Within rev-vdW-DF2, CH3O adsorbed on the Ir(111) surface precovered with 3.9 × 10^14 CO/cm² (1.03 nm² cell) is found to have a closest O(ads)–Ir(surf) contact of 2.15 Å, a longest C-H bond length in the adsorbate of 1.11 Å and an internal C-O bond length of the adsorbate of 1.44 Å.